Computed values

According to r2SCAN meta-GGA, ordered TiGa1.5Al0.5 in Cmmm has an elastic tensor component C44 of 85.2 GPa, an elastic tensor component C55 of 91.1 GPa and an elastic tensor component C66 of 72.7 GPa.
According to r2SCAN+rVV10, Cd(NH3)2S in C2/c has a number of 3p electrons per sulfur atom in filled states of 5.2 and a S 3p-band center vs. VBM (occupied states) of -1.16 eV.
At the r2SCAN+rVV10 level, Cl4 Cs2 Hg2 Sn1 in I4/mmm shows a mean atoms-in-molecules (AIM) charge on Cs of 0.86 e, a mean atoms-in-molecules (AIM) charge on Hg of 0.07 e, a mean atoms-in-molecules (AIM) charge on Sn of 1.15 e and a mean atoms-in-molecules (AIM) charge on Cl of -0.75 e.
According to r2SCAN meta-GGA, Ho1 Rh2 Si2 in I4/mmm has a worst-axis resistivity scaling figure of merit ρ_0 × λ of 19.0 ×10⁻¹⁶ Ω m².
According to r2SCAN meta-GGA, Cu3 La2 Mg1 Zn4 in P-4m2 has a cell volume per atom of 19.2 Å³ per atom.
At the r2SCAN meta-GGA level, Ti2ZnN MAX phase shows a reflectance (λ = 450 nm) of 52 %, a reflectance (λ = 550 nm) of 47 %, a reflectance (λ = 633 nm) of 53 % and a reflectance (λ = 650 nm) of 54 %.
According to HSE06 hybrid DFT, Cd2 K2 S1 Te2 in C2/m has a calculated minimum direct band gap of 2.44 eV, a calculated E_g^SOC of 2.23 eV and a calculated spin-orbit-corrected direct band-gap energy of 2.23 eV.
At the r2SCAN meta-GGA level, In1 S6 Sm3 in Pnnm shows a modulus of rigidity of 40.6 GPa, a modulus of elasticity in tension of 105 GPa, a Poisson ratio of 0.29, a density of 5.63 g/cc, a bulk modulus of 83.4 GPa and an A^U of 0.08.
According to r2SCAN meta-GGA, Mn8 Nb3 Sc1 in Cm has an EFG V_zz (Sc) of 0.77 ×10²¹ V/m², a quadrupole asymmetry parameter for scandium of 0.91, an absolute value of eQV_zz/h at the scandium nucleus of 4.09 MHz and a highest ν_NQR(Sc) of 0.798 MHz.
According to r2SCAN+rVV10 shifted to the HSE06 gap, CuMg2Cl6 in C2/m has a calculated blueshift of the absorption onset from the bandgap of 0.16 eV, a direct-transition absorption onset at α = 10 × 10⁴ cm⁻¹ of 2.50 eV, a direct contribution to the absorption coefficient at 589 nm of 0.00 per μm and an ideal solar conversion efficiency of a 0.5 micron thick PV cell without phonon-assisted absorption of 12.5 %.
At the r2SCAN meta-GGA level, Al2 Pd3 Ti1 in P4/mmm shows a distance between the nearest palladium and aluminum atoms of 2.59 Å and a distance between the nearest titanium and palladium atoms of 2.82 Å.
At the r2SCAN meta-GGA level, Ca2MnGa3 in P63/mmc shows a ΔE_f of -0.46 eV/atom.
At the r2SCAN with spin–orbit coupling level, C4H8N10O6 in P21/c shows a valence-band spin splitting Δ_v of 0.00 meV, a spin-splitting parameter α of the valence band of 0.00 eV Å, a CB spin splitting of 0.00 meV and a conduction-band spin-splitting constant α of 0.00 eV Å.
At the r2SCAN+rVV10 level, C10H20I8S4 in P-1 shows a mean atoms-in-molecules (AIM) charge on C of -0.08 e, a mean atoms-in-molecules (AIM) charge on H of 0.07 e, a mean atoms-in-molecules (AIM) charge on S of 0.07 e and a mean atoms-in-molecules (AIM) charge on I of -0.11 e.
According to r2SCAN meta-GGA, Hf3Zr2Ga3 in P63/mcm has a cell volume per atom of 19.9 Å³ per atom.
According to HSE06 hybrid DFT, Ho3PON4 in I4/mcm (remark: 4f levels left out) has a calculated band-gap energy of 2.73 eV.
At the r2SCAN meta-GGA level, Au1 Zn2 Zr2 in P4/mbm shows an unscreened Drude plasma energy of 2.78 eV, a minimum unscreened plasma energy over polarizations of 2.18 eV, an energy of the lowest plasmon mode of 14.96 eV, a percentage of solar radiation absorbed by an opaque slab of 46 %, a luminous transmittance of a 10 nm thick film of 24 % and a width of the hyperbolic frequency range of 0.00 eV.
At the r2SCAN meta-GGA level, Sr6MgTe8O22 in P1 shows a formation energy relative to the convex hull of 94 meV/atom, an E_coh of 4.45 eV/atom, a density of 4.91 g/cc and a formation energy with SOC of -1.920 eV/atom.
At the r2SCAN meta-GGA level, BaMgCu2 in R-3m shows a width of the hyperbolic frequency range of 0.00 eV and a ⟨ε_2^inter⟩ (800–2500 nm) of 25.
According to r2SCAN meta-GGA, Ba1 O6 Os1 Rb2 in R-3 has a distance between the nearest osmium and oxygen atoms of 1.85 Å, a distance between the nearest barium and oxygen atoms of 2.61 Å and a distance between the nearest rubidium and oxygen atoms of 3.08 Å.
According to r2SCAN meta-GGA, Ga3 Ge2 Ni1 Y3 in P-62m has a cell volume per atom of 19.2 Å³ per atom.
According to r2SCAN meta-GGA, Mg4Pd2Zn in P4/mmm has an imaginary part of the interband dielectric function at 0.5 eV of 57, an imaginary part of the interband dielectric function at 0.75 eV of 48, an imaginary part of the interband dielectric function at 1 eV of 38, an imaginary part of the interband dielectric function at 1.25 eV of 24, an imaginary part of the interband dielectric function at 1.5 eV of 15 and an imaginary part of the interband dielectric function at 2 eV of 9.1.
At the r2SCAN meta-GGA level, Cs2 F6 Ga1 Li1 in P-3m1 shows a splitting of the top two valence bands of 0.00 eV.
At the r2SCAN meta-GGA level, Al1 Hf2 Ni2 in Cmmm shows an absolute value of eQV_zz/h at the nickel nucleus of 26.2 MHz, a highest ν_NQR(Ni) of 13.2 MHz, an EFG V_zz (Al) of -3.56 ×10²¹ V/m², a quadrupole asymmetry parameter for aluminum of 0.21, an absolute value of eQV_zz/h at the aluminum nucleus of 12.6 MHz and a highest ν_NQR(Al) of 3.75 MHz.